Calculated properties

- LaMgPb in P6̄2m, no. 189: GGA-PBE total magnetic moment per atom 0.00 μB per atom
- KSrP in P6̄2m, no. 189: r2SCAN+rVV10 total magnetic moment per atom 0.00 μB per atom
- ψ-Au₃In₂: r2SCAN+rVV10 total magnetic moment per atom 0.00 μB per atom
- BiBO₃ in Pnma, no. 62: r2SCAN meta-GGA total magnetic moment per atom 0.00 μB per atom
- Cs₃PtGe₄ in Pmmn, no. 59: r2SCAN+rVV10 total magnetic moment per atom 0.00 μB per atom
- BaRhIrAs₂ in I4̄m2, no. 119: r2SCAN meta-GGA total magnetic moment per atom 0.00 μB per atom
- La₂Sn in I4/mcm, no. 140: r2SCAN+rVV10 total magnetic moment per atom 0.00 μB per atom
- CaAl₂S₄ in I4̄, no. 82: r2SCAN meta-GGA total magnetic moment per atom 0.00 μB per atom
- K₂Ge₂O₃ in R3̄m, no. 166: HSE06 hybrid DFT total magnetic moment per atom 0.00 μB per atom
- Th3SnC in Cmcm: r2SCAN meta-GGA total magnetic moment per atom 0.00 μB per atom
- Ba₂HfSbO₆ in R3m, no. 160: r2SCAN meta-GGA total magnetic moment per atom 0.00 μB per atom
- CdZnSi₂As₄ in I4̄, no. 82: HSE06 hybrid DFT total magnetic moment per atom 0.00 μB per atom
- YCu2Ag3 in P6/mmm: r2SCAN meta-GGA total magnetic moment per atom 0.00 μB per atom
- RbBiTe₂ in R3̄m, no. 166: r2SCAN+rVV10 total magnetic moment per atom 0.00 μB per atom
- LiNiSb in F-43m: GGA-PBEsol total magnetic moment per atom 0.00 μB per atom
- KGeBr₃ in R3̄, no. 148: r2SCAN+rVV10 total magnetic moment per atom 0.00 μB per atom
- half-Heusler LiMgSb in F-43m: GGA-PBEsol total magnetic moment per atom 0.00 μB per atom
- KLiBe₅F₁₂ in P2₁, no. 4: r2SCAN+rVV10 total magnetic moment per atom 0.00 μB per atom
- ordered CuTe₀.₂₅S₀.₇₅ in P3̄m1, no. 164: r2SCAN+rVV10 total magnetic moment per atom 0.00 μB per atom
- BaNi₂S₂ in I4/mmm, no. 139: r2SCAN meta-GGA (remark: the magnetic order is undecided) total magnetic moment per atom 0.40 μB per atom
- NaHfOsH₆ in F4̄3m, no. 216: r2SCAN meta-GGA total magnetic moment per atom 0.09 μB per atom
- Rb₂TiP₂ in Ibam, no. 72: r2SCAN meta-GGA total magnetic moment per atom 0.00 μB per atom
- Ba₂Pt in Fm3̄m, no. 225: r2SCAN+rVV10 total magnetic moment per atom 0.00 μB per atom
- LiMgAs in Pnma, no. 62: HSE06+D3 total magnetic moment per atom 0.00 μB per atom